DFT results

compound & symmetry & functional & remark & enthalpy of mixing ΔH_mix from the C2/m end members Na2Li2ZrO4 and Ag2Li2ZrO4 [meV/atom] \\
\hline
NaAgLi2ZrO4 & Cm & DFT (r2SCAN) & doubtful: the cell and its end members may not have kept one structure & 2.531 \\